Relaxed structures from a DFT study of the reaction O-Si(OEt)3* + H2O2 → O-Si(OEt)2(OOH)* + EtOH (co-reactant's ligand exchange; following O-H* + Si(OEt)4 → O-Si(OEt)3* + EtOH; the grafted Si is bonded to one O of the surface) on α-cristobalite SiO2(101) with 4.9 single silanols per nm²

They can include metastable forms, forms that only their symmetry keeps from distorting, and reference structures, such as a clean host or a free molecule. Many lattices were held, and may come from another functional. Learned potentials proposed many of the starting structures, and made any amorphous part.

A slab (6 C, 32 H, 69 O and 33 Si atoms), relaxed in r2SCAN+rVV10 with the first 40 atoms held:
140
Lattice="12.8567 0 0 -2.0524 12.6918 0 0 0 25" pbc="T T F"
H 7.08 2.814 6
H 3.353 5.987 6
H -0.375 9.16 6
H 8.755 12.333 6
H 1.73 0.184 6.474
H 10.859 3.357 6.474
H 7.132 6.53 6.474
H 3.405 9.703 6.474
O 5.86 1.102 7.332
O 2.133 4.275 7.332
O 11.262 7.448 7.332
O 7.535 10.621 7.332
Si 6.589 2.542 7.355
Si 2.862 5.715 7.355
Si -0.866 8.888 7.355
Si 8.264 12.061 7.355
Si 2.254 0.294 7.843
O 9.266 0.518 7.774
Si 11.383 3.467 7.843
O 5.539 3.691 7.774
Si 7.656 6.64 7.843
O 1.812 6.864 7.774
Si 3.929 9.813 7.843
O 10.942 10.037 7.774
O 0 2.816 7.898
O 9.129 5.989 7.898
O 5.402 9.162 7.898
O 1.675 12.335 7.898
Si 5.232 0.017 8.345
O 2.383 1.84 8.29
Si 1.505 3.19 8.345
O 11.512 5.013 8.29
Si 10.634 6.363 8.345
O 7.785 8.186 8.29
Si 6.907 9.536 8.345
O 4.058 11.358 8.29
O 7.806 2.577 8.414
O 4.078 5.75 8.414
O 0.351 8.923 8.414
O 9.48 12.096 8.414
Si 9.102 1.719 8.844
Si 5.383 4.892 8.848
Si 10.773 11.238 8.85
O 10.411 2.669 8.867
O 6.681 5.852 8.866
Si 1.652 8.067 8.855
O 2.955 9.022 8.868
O -0.772 12.187 8.87
O 5.279 0.631 9.842
O 10.694 7.031 9.807
O 6.938 10.181 9.823
O 1.51 3.78 9.854
O 8.854 1.143 10.325
O 5.22 4.293 10.339
O 10.515 10.663 10.335
O 1.48 7.497 10.362
O 9.332 5.277 11.181
Si 10.05 6.724 11.246
O 5.513 8.504 11.233
Si 4.662 0.37 11.308
Si 0.938 3.549 11.348
Si 6.302 9.919 11.279
O 1.775 11.671 11.255
O 0.196 2.119 11.436
O 8.977 7.875 11.603
O 3.67 1.592 11.679
O -0.075 4.754 11.717
O 5.295 11.114 11.66
Si 9.447 1.31 11.819
Si 5.774 4.516 11.846
Si 11.058 10.806 11.85
O 10.9 0.619 11.878
Si 1.984 7.693 11.889
O -0.322 10.151 11.921
O 7.249 3.905 12.063
O 3.457 7.077 12.119
O 9.631 2.868 12.218
O 5.869 6.085 12.198
Si 8.803 4.246 12.322
O 2.078 9.259 12.299
Si 1.176 10.599 12.303
O -1.657 12.343 12.322
O 5.805 0.33 12.45
Si 12.372 1.016 12.419
O 2.157 3.609 12.418
O 11.215 6.774 12.362
Si 5.012 7.443 12.353
O 7.482 9.896 12.386
Si 8.778 9.007 12.744
O 8.417 0.588 12.824
Si 3.483 2.759 12.78
O 4.762 3.741 12.838
Si -0.333 5.932 12.803
O 10.069 9.978 12.832
Si 5.13 12.238 12.824
O 0.952 6.917 12.866
O 9.017 4.947 13.783
O 5.21 8.063 13.842
O 1.184 11.278 13.769
O 12.208 1.53 13.93
H 9.92 4.905 14.135
H 6.121 8.234 14.12
H 8.709 7.353 14.241
O 8.451 8.281 14.169
O 3.223 2.136 14.26
O -0.733 5.346 14.259
O 5.107 11.619 14.307
H -0.005 2.041 14.453
H 3.76 1.385 14.625
H 4.429 10.987 14.605
H -0.053 4.889 14.794
H -0.526 8.966 14.803
H 2.958 8.331 14.891
H -1.103 11.385 15.116
H 6.623 1.603 15.156
H 1.985 2.504 15.167
Si 1.744 11.313 15.279
O 4.419 0.124 15.459
H 10.711 9.14 15.486
O 2.991 10.294 15.518
O 1.129 2.727 15.645
O 1.251 4.174 15.709
C -1.083 9.301 15.685
C 2.835 8.889 15.821
H 5.365 2.6 15.918
C -0.826 10.761 15.974
C 6.063 1.774 16.078
H 1.823 8.722 16.206
O 0.555 10.986 16.317
H 4.877 8.693 16.448
C 5.344 0.517 16.502
H -0.79 8.683 16.538
H 1.256 4.31 16.666
H 4 12.392 16.659
C 3.877 8.484 16.831
H -1.41 11.099 16.835
H 6.772 2.071 16.856
H 3.808 7.411 17.029
H 4.77 0.673 17.422
H 3.737 9.023 17.771

A slab (4 C, 26 H, 68 O and 33 Si atoms), relaxed in r2SCAN+rVV10 with the first 40 atoms held:
131
Lattice="12.8567 0 0 -2.0524 12.6918 0 0 0 25" pbc="T T F"
H 7.08 2.814 6
H 3.353 5.987 6
H -0.375 9.16 6
H 8.755 12.333 6
H 1.73 0.184 6.474
H 10.859 3.357 6.474
H 7.132 6.53 6.474
H 3.405 9.703 6.474
O 5.86 1.102 7.332
O 2.133 4.275 7.332
O 11.262 7.448 7.332
O 7.535 10.621 7.332
Si 6.589 2.542 7.355
Si 2.862 5.715 7.355
Si -0.866 8.888 7.355
Si 8.264 12.061 7.355
Si 2.254 0.294 7.843
O 9.266 0.518 7.774
Si 11.383 3.467 7.843
O 5.539 3.691 7.774
Si 7.656 6.64 7.843
O 1.812 6.864 7.774
Si 3.929 9.813 7.843
O 10.942 10.037 7.774
O 0 2.816 7.898
O 9.129 5.989 7.898
O 5.402 9.162 7.898
O 1.675 12.335 7.898
Si 5.232 0.017 8.345
O 2.383 1.84 8.29
Si 1.505 3.19 8.345
O 11.512 5.013 8.29
Si 10.634 6.363 8.345
O 7.785 8.186 8.29
Si 6.907 9.536 8.345
O 4.058 11.358 8.29
O 7.806 2.577 8.414
O 4.078 5.75 8.414
O 0.351 8.923 8.414
O 9.48 12.096 8.414
Si 9.111 1.722 8.849
Si 10.774 11.238 8.846
O 10.41 2.681 8.863
Si 5.378 4.892 8.856
O 6.68 5.849 8.866
Si 1.647 8.065 8.85
O 2.955 9.016 8.87
O -0.771 12.184 8.87
O 5.257 0.621 9.846
O 1.546 3.834 9.821
O 10.692 7.019 9.814
O 6.909 10.147 9.842
O 8.964 1.152 10.349
O 1.418 7.491 10.344
O 10.5 10.661 10.327
O 5.195 4.321 10.358
O 0.197 2.081 11.225
O 9.222 5.327 11.168
Si 10.015 6.736 11.242
Si 4.644 0.357 11.318
Si 0.918 3.531 11.271
O 5.486 8.517 11.338
Si 6.293 9.927 11.318
O 1.814 11.622 11.29
O -0.149 4.693 11.628
O 8.988 7.927 11.587
O 3.615 1.551 11.677
O 5.314 11.15 11.69
Si 11.065 10.801 11.832
Si 9.475 1.388 11.868
Si 5.695 4.508 11.889
Si 1.916 7.636 11.874
O -0.323 10.132 11.887
O 3.393 7.011 12.036
O 10.941 0.757 12.116
O 7.18 3.912 12.1
O 9.6 2.958 12.234
Si 8.723 4.307 12.33
O 5.79 6.074 12.292
O 2.037 9.186 12.333
Si 1.173 10.552 12.317
O -1.624 12.346 12.276
O 5.804 0.373 12.441
Si 12.5 1.067 12.372
O 2.088 3.579 12.382
O 11.169 6.718 12.376
Si 4.91 7.424 12.385
O 7.482 9.911 12.413
O 8.413 0.658 12.822
Si 3.393 2.709 12.794
O 4.678 3.696 12.847
Si -0.385 5.836 12.75
O 0.894 6.826 12.833
Si 8.786 9.026 12.76
O 10.07 10.013 12.836
Si 5.134 12.301 12.831
O -0.111 1.751 13.831
O 8.933 5.037 13.779
O 1.159 11.211 13.783
O 4.92 8.036 13.901
H 9.831 4.981 14.14
H 0.803 1.735 14.158
O 3.009 2.081 14.236
O -0.753 5.14 14.177
H 8.67 7.322 14.196
O 8.515 8.277 14.177
H -0.393 4.26 14.341
H 5.775 8.275 14.281
O 5.124 11.727 14.327
H 3.567 1.397 14.659
H 4.405 11.155 14.65
H -0.44 9.029 14.763
H 3.467 9.071 14.916
H -1.667 11.207 14.961
O 3.478 9.914 15.406
Si 1.37 11.322 15.373
H 10.811 8.783 15.453
H 6.565 1.36 15.579
C -1.069 9.24 15.634
O 2.24 12.682 15.56
C -1.245 10.727 15.85
O 2.14 9.985 15.996
H 5.24 2.412 16.132
O -0.012 11.393 16.184
C 5.883 1.571 16.405
H -0.615 8.771 16.51
C 5.063 0.349 16.731
H 10.938 10.921 16.688
H 3.651 12.193 16.995
H 6.474 1.864 17.276
H 4.371 0.536 17.559

A slab (4 C, 26 H, 68 O and 33 Si atoms), relaxed in r2SCAN+rVV10 with the first 40 atoms held:
131
Lattice="12.8567 0 0 -2.0524 12.6918 0 0 0 25" pbc="T T F"
H 7.08 2.814 6
H 3.353 5.987 6
H -0.375 9.16 6
H 8.755 12.333 6
H 1.73 0.184 6.474
H 10.859 3.357 6.474
H 7.132 6.53 6.474
H 3.405 9.703 6.474
O 5.86 1.102 7.332
O 2.133 4.275 7.332
O 11.262 7.448 7.332
O 7.535 10.621 7.332
Si 6.589 2.542 7.355
Si 2.862 5.715 7.355
Si -0.866 8.888 7.355
Si 8.264 12.061 7.355
Si 2.254 0.294 7.843
O 9.266 0.518 7.774
Si 11.383 3.467 7.843
O 5.539 3.691 7.774
Si 7.656 6.64 7.843
O 1.812 6.864 7.774
Si 3.929 9.813 7.843
O 10.942 10.037 7.774
O 0 2.816 7.898
O 9.129 5.989 7.898
O 5.402 9.162 7.898
O 1.675 12.335 7.898
Si 5.232 0.017 8.345
O 2.383 1.84 8.29
Si 1.505 3.19 8.345
O 11.512 5.013 8.29
Si 10.634 6.363 8.345
O 7.785 8.186 8.29
Si 6.907 9.536 8.345
O 4.058 11.358 8.29
O 7.806 2.577 8.414
O 4.078 5.75 8.414
O 0.351 8.923 8.414
O 9.48 12.096 8.414
Si 9.111 1.722 8.849
Si 1.647 8.065 8.849
Si 10.774 11.239 8.846
O 10.41 2.68 8.863
Si 5.378 4.892 8.856
O 6.68 5.85 8.866
O 2.955 9.016 8.871
O -0.771 12.184 8.87
O 5.257 0.624 9.845
O 1.549 3.838 9.818
O 10.687 7.018 9.815
O 6.911 10.147 9.842
O 8.962 1.15 10.35
O 1.415 7.485 10.34
O 10.506 10.665 10.33
O 5.197 4.321 10.359
O 0.203 2.077 11.217
O 9.229 5.322 11.175
Si 10.02 6.732 11.248
Si 4.649 0.356 11.318
Si 0.92 3.53 11.265
O 5.505 8.508 11.342
Si 6.303 9.922 11.32
O 1.828 11.616 11.288
O -0.151 4.687 11.623
O 8.994 7.922 11.605
O 3.615 1.543 11.685
O 5.316 11.139 11.694
Si 11.076 10.805 11.833
Si 9.479 1.38 11.869
Si 5.699 4.503 11.891
Si 1.923 7.625 11.867
O -0.312 10.135 11.885
O 3.402 7.003 12.016
O 10.947 0.753 12.109
O 7.184 3.907 12.1
O 9.602 2.949 12.24
Si 8.726 4.3 12.335
O 5.795 6.067 12.301
O 2.046 9.175 12.324
Si 1.187 10.545 12.313
O -1.614 12.35 12.279
O 5.814 0.373 12.436
Si 12.505 1.068 12.366
O 2.093 3.583 12.373
O 11.179 6.716 12.376
Si 4.914 7.418 12.384
O 7.497 9.918 12.412
Si -0.377 5.829 12.748
O 8.423 0.643 12.826
Si 3.392 2.709 12.794
O 4.682 3.689 12.848
O 0.906 6.814 12.829
Si 8.799 9.032 12.769
O 10.088 10.013 12.839
Si 5.137 12.293 12.83
O -0.112 1.763 13.822
O 8.936 5.026 13.785
O 1.187 11.196 13.781
O 4.904 8.032 13.899
H 9.834 4.969 14.145
H 0.799 1.738 14.157
O 2.994 2.095 14.238
O -0.742 5.128 14.174
H 8.697 7.353 14.235
O 8.525 8.303 14.195
H -0.392 4.242 14.327
H 5.753 8.272 14.29
O 5.113 11.719 14.329
H 4.4 11.133 14.637
H 3.547 1.413 14.672
H 3.395 9.06 14.926
H -1.007 9.983 14.98
H 10.359 11.979 15.193
O 3.443 9.904 15.412
Si 1.361 11.35 15.369
H 6.513 1.426 15.468
O 4.262 0.03 15.559
C -1.127 10.497 15.943
H 9.593 10.525 15.856
O 2.119 10.023 16.025
C 10.415 11.232 15.989
H 5.217 2.452 16.129
O -0.046 11.435 16.138
C 5.883 1.611 16.341
C 5.096 0.374 16.691
H -1.061 9.746 16.737
H 10.292 11.739 16.949
H 3.708 12.221 16.898
H 6.528 1.889 17.178
H 4.453 0.538 17.561

A slab (4 C, 26 H, 68 O and 33 Si atoms), relaxed in r2SCAN+rVV10 with the first 40 atoms held:
131
Lattice="12.8567 0 0 -2.0524 12.6918 0 0 0 25" pbc="T T F"
H 7.08 2.814 6
H 3.353 5.987 6
H -0.375 9.16 6
H 8.755 12.333 6
H 1.73 0.184 6.474
H 10.859 3.357 6.474
H 7.132 6.53 6.474
H 3.405 9.703 6.474
O 5.86 1.102 7.332
O 2.133 4.275 7.332
O 11.262 7.448 7.332
O 7.535 10.621 7.332
Si 6.589 2.542 7.355
Si 2.862 5.715 7.355
Si -0.866 8.888 7.355
Si 8.264 12.061 7.355
Si 2.254 0.294 7.843
O 9.266 0.518 7.774
Si 11.383 3.467 7.843
O 5.539 3.691 7.774
Si 7.656 6.64 7.843
O 1.812 6.864 7.774
Si 3.929 9.813 7.843
O 10.942 10.037 7.774
O 0 2.816 7.898
O 9.129 5.989 7.898
O 5.402 9.162 7.898
O 1.675 12.335 7.898
Si 5.232 0.017 8.345
O 2.383 1.84 8.29
Si 1.505 3.19 8.345
O 11.512 5.013 8.29
Si 10.634 6.363 8.345
O 7.785 8.186 8.29
Si 6.907 9.536 8.345
O 4.058 11.358 8.29
O 7.806 2.577 8.414
O 4.078 5.75 8.414
O 0.351 8.923 8.414
O 9.48 12.096 8.414
Si 9.111 1.722 8.849
Si 10.774 11.238 8.845
O 10.41 2.68 8.863
Si 5.378 4.892 8.856
O 6.68 5.849 8.866
Si 1.647 8.065 8.85
O 2.955 9.015 8.87
O -0.771 12.185 8.87
O 5.26 0.624 9.845
O 1.545 3.829 9.825
O 10.69 7.019 9.814
O 6.907 10.148 9.842
O 8.961 1.151 10.348
O 1.414 7.491 10.344
O 10.506 10.66 10.328
O 5.194 4.318 10.356
O 0.2 2.069 11.227
O 9.234 5.311 11.165
Si 10.017 6.725 11.241
Si 4.646 0.346 11.313
Si 0.922 3.519 11.276
O 5.499 8.501 11.333
Si 6.294 9.918 11.318
O 1.825 11.605 11.268
O -0.145 4.679 11.638
O 8.982 7.909 11.591
O 3.608 1.529 11.682
O 5.308 11.132 11.699
Si 11.068 10.795 11.834
Si 9.473 1.376 11.87
Si 5.695 4.496 11.889
Si 1.918 7.629 11.872
O -0.317 10.131 11.894
O 3.396 7.005 12.023
O 10.94 0.746 12.111
O 7.183 3.905 12.094
O 9.598 2.944 12.246
Si 8.726 4.297 12.33
O 5.787 6.06 12.301
O 2.039 9.178 12.338
Si 1.184 10.55 12.31
O -1.626 12.337 12.286
O 5.802 0.361 12.44
Si 12.498 1.058 12.374
O 2.092 3.562 12.387
O 11.175 6.713 12.372
Si 4.912 7.414 12.38
O 7.488 9.906 12.41
O 8.415 0.637 12.82
Si 3.396 2.689 12.799
O 4.682 3.674 12.842
Si -0.382 5.83 12.752
O 0.9 6.816 12.832
Si 8.787 9.014 12.759
O 10.076 9.996 12.831
Si 5.129 12.288 12.836
O -0.12 1.744 13.833
O 8.933 5.036 13.774
O 1.197 11.238 13.764
O 4.911 8.032 13.894
H 9.83 4.981 14.137
H 0.792 1.723 14.164
O 3.016 2.066 14.244
O -0.756 5.145 14.183
H 8.655 7.312 14.193
O 8.516 8.27 14.178
H 5.761 8.278 14.279
O 5.11 11.72 14.334
H -0.393 4.268 14.357
H -0.444 8.948 14.513
H 3.537 1.351 14.662
H 4.373 11.181 14.67
H 3.462 9.064 14.864
H 10.981 10.92 15.091
H 10.946 8.439 15.345
O 3.433 9.893 15.378
Si 1.285 11.243 15.37
C -0.976 8.992 15.469
O 2.06 12.634 15.705
O 2.079 9.893 15.937
C -1.294 10.415 15.869
O -0.124 11.21 16.133
H -0.368 8.495 16.228
H 6.554 0.187 16.757
H 10.978 10.435 16.792
H 4.396 1.45 17.047
C 4.43 0.358 17.057
H 3.761 11.455 17.506
C 3.741 12.546 17.466
H 3.645 0.002 17.734
H 6.044 0.239 18.458

A slab (4 C, 26 H, 68 O and 33 Si atoms), relaxed in r2SCAN+rVV10 with the first 40 atoms held:
131
Lattice="12.8567 0 0 -2.0524 12.6918 0 0 0 25" pbc="T T F"
H 7.08 2.814 6
H 3.353 5.987 6
H -0.375 9.16 6
H 8.755 12.333 6
H 1.73 0.184 6.474
H 10.859 3.357 6.474
H 7.132 6.53 6.474
H 3.405 9.703 6.474
O 5.86 1.102 7.332
O 2.133 4.275 7.332
O 11.262 7.448 7.332
O 7.535 10.621 7.332
Si 6.589 2.542 7.355
Si 2.862 5.715 7.355
Si -0.866 8.888 7.355
Si 8.264 12.061 7.355
Si 2.254 0.294 7.843
O 9.266 0.518 7.774
Si 11.383 3.467 7.843
O 5.539 3.691 7.774
Si 7.656 6.64 7.843
O 1.812 6.864 7.774
Si 3.929 9.813 7.843
O 10.942 10.037 7.774
O 0 2.816 7.898
O 9.129 5.989 7.898
O 5.402 9.162 7.898
O 1.675 12.335 7.898
Si 5.232 0.017 8.345
O 2.383 1.84 8.29
Si 1.505 3.19 8.345
O 11.512 5.013 8.29
Si 10.634 6.363 8.345
O 7.785 8.186 8.29
Si 6.907 9.536 8.345
O 4.058 11.358 8.29
O 7.806 2.577 8.414
O 4.078 5.75 8.414
O 0.351 8.923 8.414
O 9.48 12.096 8.414
Si 1.649 8.064 8.849
Si 10.773 11.238 8.847
Si 9.111 1.722 8.85
O 10.41 2.681 8.863
Si 5.379 4.892 8.856
O 6.68 5.849 8.866
O 2.954 9.018 8.87
O -0.772 12.184 8.87
O 5.261 0.623 9.848
O 1.533 3.84 9.818
O 10.686 7.02 9.814
O 6.918 10.154 9.838
O 1.432 7.474 10.338
O 10.497 10.661 10.329
O 8.963 1.152 10.351
O 5.194 4.327 10.362
O 0.175 2.101 11.234
O 9.214 5.335 11.176
Si 10.005 6.745 11.242
Si 4.631 0.369 11.315
Si 0.9 3.55 11.268
O 5.484 8.521 11.316
Si 6.288 9.933 11.305
O 1.766 11.654 11.272
O -0.16 4.717 11.628
O 8.979 7.94 11.584
O 3.622 1.581 11.671
O 5.302 11.155 11.662
Si 11.05 10.812 11.838
Si 9.459 1.388 11.876
Si 5.687 4.52 11.895
Si 1.918 7.652 11.869
O -0.341 10.138 11.907
O 10.925 0.765 12.14
O 7.169 3.923 12.117
O 3.394 7.033 12.072
O 9.58 2.958 12.242
Si 8.715 4.314 12.34
O 5.788 6.087 12.294
O 2.041 9.215 12.271
Si 1.161 10.567 12.301
O -1.637 12.36 12.267
Si 12.487 1.079 12.38
O 2.079 3.609 12.369
O 11.158 6.738 12.378
Si 4.918 7.442 12.381
O 7.467 9.92 12.412
O 5.775 0.344 12.456
Si -0.391 5.863 12.75
O 8.387 0.653 12.82
Si 3.377 2.734 12.788
O 0.888 6.853 12.826
Si 8.774 9.036 12.759
O 10.054 10.027 12.844
Si 5.118 12.283 12.825
O 4.664 3.719 12.857
O -0.108 1.755 13.839
O 8.935 5.045 13.786
O 1.174 11.21 13.778
O 4.971 8.079 13.891
H 0.819 1.772 14.132
H 9.837 4.996 14.138
O 2.965 2.104 14.221
O -0.759 5.177 14.181
H 8.66 7.333 14.2
H 5.838 8.328 14.239
O 8.486 8.284 14.172
O 5.13 11.665 14.305
H -0.36 4.322 14.379
H 3.485 1.382 14.638
H -0.099 8.654 14.611
H 4.402 11.126 14.664
H 3.527 8.688 14.868
H -1.194 10.86 15.104
H 11.116 8.435 15.241
Si 1.654 11.239 15.311
O 2.76 8.972 15.413
C -0.734 8.785 15.491
O 3.072 10.402 15.549
O 4.174 0.085 15.576
H 6.626 1.122 15.859
H 5.406 2.416 15.865
C -0.794 10.235 15.911
H -0.331 8.164 16.294
O 0.505 10.724 16.301
C 5.833 1.592 16.444
C 4.77 0.583 16.8
H -1.437 10.365 16.784
H 3.969 1.031 17.396
H 6.268 2.008 17.356
H 3.139 12.435 17.361

A slab (4 C, 26 H, 68 O and 33 Si atoms), relaxed in r2SCAN+rVV10 with the first 40 atoms held:
131
Lattice="12.8567 0 0 -2.0524 12.6918 0 0 0 25" pbc="T T F"
H 7.08 2.814 6
H 3.353 5.987 6
H -0.375 9.16 6
H 8.755 12.333 6
H 1.73 0.184 6.474
H 10.859 3.357 6.474
H 7.132 6.53 6.474
H 3.405 9.703 6.474
O 5.86 1.102 7.332
O 2.133 4.275 7.332
O 11.262 7.448 7.332
O 7.535 10.621 7.332
Si 6.589 2.542 7.355
Si 2.862 5.715 7.355
Si -0.866 8.888 7.355
Si 8.264 12.061 7.355
Si 2.254 0.294 7.843
O 9.266 0.518 7.774
Si 11.383 3.467 7.843
O 5.539 3.691 7.774
Si 7.656 6.64 7.843
O 1.812 6.864 7.774
Si 3.929 9.813 7.843
O 10.942 10.037 7.774
O 0 2.816 7.898
O 9.129 5.989 7.898
O 5.402 9.162 7.898
O 1.675 12.335 7.898
Si 5.232 0.017 8.345
O 2.383 1.84 8.29
Si 1.505 3.19 8.345
O 11.512 5.013 8.29
Si 10.634 6.363 8.345
O 7.785 8.186 8.29
Si 6.907 9.536 8.345
O 4.058 11.358 8.29
O 7.806 2.577 8.414
O 4.078 5.75 8.414
O 0.351 8.923 8.414
O 9.48 12.096 8.414
Si 10.773 11.238 8.845
Si 9.107 1.72 8.851
O 10.411 2.674 8.866
Si 5.381 4.894 8.85
O 6.681 5.851 8.864
Si 1.648 8.063 8.851
O 2.952 9.02 8.868
O -0.772 12.186 8.871
O 5.237 0.63 9.843
O 1.545 3.81 9.833
O 10.695 7.023 9.813
O 6.936 10.164 9.834
O 5.218 4.313 10.348
O 1.437 7.471 10.34
O 10.506 10.662 10.329
O 8.918 1.153 10.35
O 9.315 5.285 11.187
Si 4.648 0.396 11.328
O 0.198 2.103 11.309
Si 0.943 3.54 11.301
Si 10.053 6.723 11.255
O 5.5 8.538 11.301
Si 6.319 9.933 11.307
O 1.807 11.668 11.346
O -0.118 4.71 11.648
O 8.999 7.886 11.617
O 3.634 1.599 11.707
O 5.346 11.158 11.683
Si 11.08 10.785 11.83
Si 9.472 1.337 11.862
Si 5.756 4.549 11.859
Si 1.974 7.631 11.859
O -0.305 10.121 11.873
O 10.942 0.684 12.01
O 3.447 6.999 12.008
O 7.226 3.916 12.069
O 5.875 6.115 12.221
O 9.619 2.898 12.263
Si 8.773 4.271 12.336
O 2.081 9.194 12.27
Si 1.191 10.533 12.314
O -1.609 12.327 12.297
O 5.837 0.42 12.417
Si 12.477 1.028 12.373
O 2.127 3.612 12.397
O 11.22 6.746 12.376
Si 4.959 7.443 12.368
O 7.504 9.892 12.411
Si 3.467 2.791 12.803
O 4.728 3.789 12.843
Si -0.336 5.866 12.759
O 0.954 6.838 12.837
Si 8.809 9.007 12.772
O 10.095 9.994 12.838
Si 5.12 12.287 12.829
O 8.45 0.59 12.856
O 8.967 4.995 13.789
O 1.159 11.109 13.819
O -0.191 1.677 13.857
O 4.976 8.022 13.879
H 9.868 4.967 14.145
O -0.708 5.186 14.195
H 8.61 7.325 14.217
O 8.572 8.291 14.21
H 5.749 8.498 14.197
O 3.314 2.188 14.3
O 4.945 11.629 14.289
H 2.768 1.381 14.35
H -0.28 4.347 14.402
H -0.466 8.725 14.397
H 0.194 1.103 14.531
H 4.08 11.71 14.729
O 2.075 0.089 15.314
H 11.122 8.055 15.422
C -0.74 8.508 15.433
Si 1.104 11.482 15.37
H -0.028 7.785 15.837
O 2.59 11.935 15.809
H -1.464 10.5 15.85
H 2.736 1.565 16.296
C -0.764 9.765 16.268
O 0.555 10.348 16.362
H 6.753 0.672 16.524
O 2.228 0.787 16.599
H 5.296 1.553 17.011
C 5.926 0.689 17.237
C 3.081 12.1 17.16
H -1.073 9.555 17.294
H 3.707 11.23 17.382
H 2.234 12.103 17.852
H 6.339 0.812 18.242
